Calculated properties

Q: What does HSE06 hybrid DFT give for GdAl2Si2 (P-3m1)?
A: The mean density of states in a window of roughly ±0.4 eV centred on E_F is 0.266 states/eV per atom, the degree of spin polarisation around E_F is 9.43 % and the highest spin moment of any atom is 7.145 μ_B.

Task: estimate the r2SCAN+rVV10 result for Ta2PdSe6 (C2/m).
Answer: mean density of states in a window of roughly ±0.4 eV centred on E_F 0.151 states/eV per atom